First-principles data

At the DFT (PBEsol) level, a Ga dopant on a Ge site in cubic Fe3Ge (Pm-3m, no. 221) (1 out of 8) shows a density of states within about 0.4 eV of the Fermi level of 0.862 states/eV per atom, a spin polarisation near the Fermi level of -51.39 %, a net spin moment of the cell of 50.73 μB and a largest spin moment on one atom of 2.169 μB.

At the DFT-LDA level, tetragonal GaAuZr4 (P4/mcc, no. 124) shows a density of states within about 0.4 eV of the Fermi level of 1.235 states/eV per atom.